| Compound | Space group | System | Functional | Result |
|---|---|---|---|---|
| trigonal Sn3V2S8Se2 | P3m1 | biaxially strained by +1.5% in the (0001) plane | PBE+D3(BJ) | magnetic moment per atom 0.14 μB/atom |
| orthorhombic ordered Mg0.5Zn0.5Si2O5 | Amm2 | - | r2SCAN | min. optical phonon freq. at Γ (imag. as negative) 125.0 cm⁻¹ |
| Ga2SeS | P-3m1 | - | PBE+D3(BJ) | compression modulus 33 GPa |
| trigonal ordered AlAs0.5Sb0.5 | P3m1 | - | PBE | elastic stiffness coefficient c33 121.3 GPa; elastic stiffness coefficient c44 26.42 GPa; Hill-averaged Poisson ratio 0.259; empirical Vickers hardness estimate 4.884 GPa; polycrystalline longitudinal sound velocity 5.057 km s⁻¹; v_t (polycrystal) 2.882 km s⁻¹ |